DFT results

At the rev-vdW-DF2 level, CH3CHC(ads) on NiSi2(111) with Si termination (remark: this method missed its lab check) shows a formation energy (reference species: CH4(g), H2(g)) of 3.29 eV.

According to r2SCAN, a peroxo species hosting self-trapped holes (charge state +2) in the amorphous phase of Ga2O3 (within a few Å of an O site at E_V, original Ga–O bond distances 1.84/1.92/2.11 Å, E_F = E_C, relative to the defect-free film) (remark: a learned potential made the glass; not checked against measurements, and a related check on crystals missed; one site in one model) has a defect formation energy, q = +2 of 4.23 eV.

According to r2SCAN+rVV10//rev-vdW-DF2, COOH adsorbed on Al-terminated Al3Ta(110) (remark: the same calculation in rev-vdW-DF2 missed its lab check) has a ΔE_f (vs. H2O(g), CH4(g), H2(g)) of 1.42 eV.

According to r2SCAN+rVV10//rev-vdW-DF2, Ru(Me-amd)2 adsorbed on Ru(10-11) (Me-amd: N,N'-dimethylacetamidinate) (remark: the same calculation in rev-vdW-DF2 missed its lab check) has a formation energy referenced to solid Ru and gas-phase CH4, NH3 and H2 of 5.82 eV.

According to RPBE//rev-vdW-DF2, phosphorus adatom on the (111) surface of iridium (remark: the same calculation in rev-vdW-DF2 missed its lab check) has a formation energy (reference species: PH3(g), H2(g)) of -1.91 eV.

At the DD-PBE0 level, interstitial O in amorphous In-Ga-Zn oxide (In:Ga:Zn = 1:1:2) (at a site where it rests at charge 0 as a peroxide ion, with O bonded to Ga at 1.96 Å, Zn at 2.06 Å, and O bonded to Ga at 1.88 Å, Zn at 1.93 Å, Fermi level at the conduction band minimum, against ½O2) (remark: a learned potential made the glass; not checked against measurements, and a related check on crystals missed; a single hole may be bound too weakly; one site in one model) shows a defect formation energy, q = -1 of -0.47 eV.

At the r2SCAN level, the chlorine-on-oxygen substitutional defect in amorphous indium-gallium-zinc oxide (In:Ga:Zn molar ratio of 4:1:1) (O site, original bond lengths Ga–O 2.00 Å, Zn–O 2.07 Å, In–O 2.27 and 2.30 Å, E_F at the CBM, referenced to ½Cl2 and ½O2) (remark: a learned potential made the glass; not checked against measurements; one site in one model; includes a lasting rearrangement of the glass) shows a defect formation energy, q = +1 of 0.85 eV.

According to RPBE//rev-vdW-DF2, Al(C2H5)(ads) on RuAl(100) with Al termination (remark: the same calculation in rev-vdW-DF2 missed its lab check) has an energy of formation from Al(s), CH4(g) and H2(g) of 2.33 eV.

According to optB88-vdW//rev-vdW-DF2, NH2(ads) on Mo(110) precovered with cyclopentadienyl (Cp) groups at 2.3 per nm² (1.75 nm² surface supercell) (remark: the same calculation in rev-vdW-DF2 missed its lab check on clean surfaces) has a formation energy (reference species: NH3(g), H2(g)) of -1.15 eV.

At the HSE06 (relaxed in HSE06) level, interstitial fluorine in amorphous gallium zinc oxide (Ga:Zn = 1:1) (site where it relaxes to a fluoride ion in charge state -1, d(F–Zn) = 1.96, 2.22 Å, d(F–Ga) = 1.98 Å, E_F = E_CBM, μ_F = ½E(F2)) (remark: a learned potential made the glass; not checked against measurements; one site in one model) shows a defect formation energy, q = -1 of -3.19 eV.

According to HSE06+D3(BJ), interstitial H near the interface of h-BN on monolayer MoS2 (0.5 Å into the h-BN from interface 1, bonded to 1 N at charge +1, bonded to 1 S at charge -1, Fermi level at the VBM of monolayer MoS2, against H2 molecules) (remark: one site in one model; includes a wider rearrangement of the stack; not converged with the cell's size; not checked against measurements) has a formation energy (q = -1) of 3.41 eV.

According to r2SCAN+rVV10//rev-vdW-DF2, c-CH(SiI2)CHCHCHCH adsorbed on the Si-terminated h-MoSi2(10-11) surface (remark: the same calculation in rev-vdW-DF2 missed its lab check; the surface itself rearranges; some starts fell apart, so it may be short-lived) has an E_form using HI, SiH4, CH4 and H2 gases as references of 3.12 eV.

According to optB88-vdW//rev-vdW-DF2, MoO(OH)Br2(ads) on Mo3Si(110) with Si termination (remark: the same calculation in rev-vdW-DF2 missed its lab check) has a formation energy referenced to solid Mo and gas-phase HBr, H2O and H2 of -4.29 eV.

At the r2SCAN level, interstitial H near the interface of amorphous Al2O3 on amorphous In3GaZn2O8 (2.3 Å into the amorphous Al2O3 from interface 1, bonded to 1 O at charge +1, bonded to 1 Ga + 1 In at charge -1, Fermi level at the VBM of amorphous In3GaZn2O8, against H2 molecules) (remark: one site in one model; not checked against measurements) shows a formation energy (q = +1) of -1.99 eV.

At the HISS level, Cl on O's site in amorphous In2O3 (mean over sites, Fermi level at the conduction band minimum, against ½Cl2 and ½O2) (remark: a learned potential made the glass; not checked against measurements; some sites trap no further electrons) shows a defect formation energy, q = +1 of 1.66 eV.

According to HISS, Cl interstitial in amorphous InGaZnO4 (cooling rate 3 K/ps) (where at net charge -1 it sits as a chloride ion forming a 2.47 Å Cl–Ga bond plus 2.79 Å and 2.81 Å Cl–Zn bonds, electron chemical potential at the CBM, referred to (1/2)Cl2) (remark: a learned potential made the glass; not checked against measurements; one site in one model) has a defect formation energy, q = -1 of -0.64 eV.

At the r2SCAN+rVV10//rev-vdW-DF2 level, adsorbed SiOC(CH3)(CHC(CH3)(O)) on Pt(111) (remark: the same calculation in rev-vdW-DF2 missed its lab check; some starts fell apart, so it may be short-lived) shows an E_form using CH4, H2O, SiH4 and H2 gases as references of 2.43 eV.

At the rev-vdW-DF2 level, SiCl3 adsorbed on the Ni (111) facet (remark: this method missed its lab check) shows a ΔE_f (vs. HCl(g), SiH4(g), H2(g)) of -3.80 eV.

According to rev-vdW-DF2, Ni(CH3CH(CH3)NCHCHNC(CH3)CH3)(iPr-dad) adsorbed on Ni/Si-terminated NiSi(111) precovered with 13.0 Si per nm² (1.54 nm² cell, iPr-dad: 1,4-diisopropyl-1,4-diazabutadiene) (remark: this method missed its lab check on clean surfaces; the surface itself rearranges; the search may have missed a lower arrangement of the layer) has a formation energy referenced to solid Ni and gas-phase CH4, NH3 and H2 of 13.30 eV and an adsorption energy relative to that on the clean surface (positive = destabilized) of 1.33 eV.

At the HSE06 (relaxed in HSE06) level, substitutional hydrogen on an oxygen site, H_O, in amorphous indium gallium zinc oxide (In:Ga:Zn = 1:2:1) (site-averaged, Fermi level at the conduction band minimum (n-type limit), ½O2 and ½H2 references) (remark: a learned potential made the glass; not checked against measurements) shows a defect formation energy, q = +1 of 3.28 eV.

At the r2SCAN level, self-trapped holes (a peroxide at charge +2) in amorphous In-Ga-Zn oxide (In:Ga:Zn = 4:2:3) (on atoms within a few Å of an O site at the top of the valence band, originally bonded to Zn at 1.93 Å, Zn at 2.02 Å, In at 2.06 Å, Fermi level at the conduction band minimum, against the perfect film) (remark: a learned potential made the glass; not checked against measurements, and a related check on crystals missed; one site in one model; the holes would rather be in the valence band) shows a defect formation energy, q = +2 of 2.48 eV.

At the r2SCAN level, the chlorine-on-oxygen substitutional defect in amorphous indium-gallium-zinc oxide (In:Ga:Zn molar ratio of 3:2:1) (O site, original bond lengths Ga–O 1.88 Å, Zn–O 1.98 Å, In–O 2.36 and 2.58 Å, E_F at the CBM, referenced to ½Cl2 and ½O2) (remark: a learned potential made the glass; not checked against measurements; one site in one model) shows a defect formation energy, q = +1 of 1.07 eV.

According to r2SCAN, an interstitial O2 molecule in amorphous In-Ga-Zn oxide (In:Ga:Zn = 2:1:2) (at a site beside a void where it rests at charge 0 as a triplet O2 molecule, with O bonded to In at 2.57 Å, and O bonded to no metal, Fermi level at the conduction band minimum, against O2 gas) (remark: a learned potential made the glass; not checked against measurements, and a related check on crystals missed; without dispersion; one site in one model) has a defect formation energy, q = 0 of 0.50 eV, a defect formation energy, q = -1 of -0.07 eV and a defect formation energy, q = -2 of -0.13 eV.

According to r2SCAN+rVV10//rev-vdW-DF2, W(CH3) adsorbed on Si-terminated tetragonal WSi2(112) (remark: the same calculation in rev-vdW-DF2 missed its lab check) has an energy of formation from W(s), CH4(g) and H2(g) of 0.96 eV.

At the RPBE//rev-vdW-DF2 level, the Mo2N(001) slab (β phase, Mo/N termination) with MoN adsorbed (remark: the same calculation in rev-vdW-DF2 missed its lab check) shows an energy of formation from Mo(s), NH3(g) and H2(g) of 1.80 eV.

According to DD-PBE0, interstitial oxygen in amorphous indium zinc oxide (In:Zn = 5:1) (Fermi level at the CBM, chemical potential set by ½O2, site forming a peroxide-type O–O dimer in the 0 charge state, with In neighbors at 2.11 and 2.17 Å from one atom and 2.12 and 2.16 Å from the other) (remark: a learned potential made the glass; not checked against measurements, and a related check on crystals missed; one site in one model) has a defect formation energy, q = 0 of 0.78 eV.

At the HISS level, N on O's site in amorphous In-Ga-Zn oxide (In:Ga:Zn = 2:1:1) (at an O site originally bonded to Ga at 1.87 Å, In at 2.05 Å, In at 2.14 Å, Fermi level at the conduction band minimum, against ½N2 and ½O2) (remark: a learned potential made the glass; not checked against measurements, and a related check on crystals missed; one site in one model) shows a defect formation energy, q = +1 of 6.59 eV and a defect formation energy, q = -1 of 4.08 eV.

According to HISS, one N atom replacing one O atom in amorphous In-Zn oxide (In:Zn atomic ratio 2:1) (n-type limit (E_F at the CBM), chemical potentials set by ½N2 and ½O2, original first shell of the O site: Zn at 1.90 Å, In at 2.05 and 2.08 Å) (remark: a learned potential made the glass; not checked against measurements, and a related check on crystals missed; a single hole may be bound too weakly; one site in one model) has a defect formation energy, q = 0 of 4.44 eV.

According to RPBE//rev-vdW-DF2, Ir(CH2CHCH2)(CO) adsorbed on Si-terminated IrSi(011) (axes b < a < c) (remark: the same calculation in rev-vdW-DF2 missed its lab check) has a formation energy referenced to solid Ir and gas-phase CH4, H2O and H2 of 4.59 eV.

According to DD-PBE0, the fluorine-on-oxygen substitutional defect in amorphous indium-gallium-zinc oxide (In:Ga:Zn molar ratio of 10:1:1) (n-type limit (E_F at the CBM), chemical potentials set by ½F2 and ½O2, original first shell of the O site: Ga at 1.84 Å, In at 2.04 and 2.14 Å) (remark: a learned potential made the glass; not checked against measurements; one site in one model) has a defect formation energy, q = +1 of -0.68 eV.

At the HSE06 (relaxed in HSE06) level, one F atom replacing one O atom in amorphous In-Ga oxide (In:Ga atomic ratio 2:1) (at an O site with original bond lengths of 1.92 and 1.94 Å (Ga–O) and 2.06 Å (In–O), E_F at the CBM, relative to ½F2 and ½O2) (remark: a learned potential made the glass; not checked against measurements; one site in one model; includes a lasting rearrangement of the glass; the glass itself moved as HSE06 relaxed it) shows a defect formation energy, q = +1 of -1.63 eV.

At the RPBE//rev-vdW-DF2 level, Ti(NH2)CpCl2 adsorbed on N/Ti-terminated TiN(100) (remark: the same calculation in rev-vdW-DF2 missed its lab check) shows a formation energy w.r.t. Ti(s) + CH4(g) + HCl(g) + NH3(g) + H2(g) of 2.25 eV.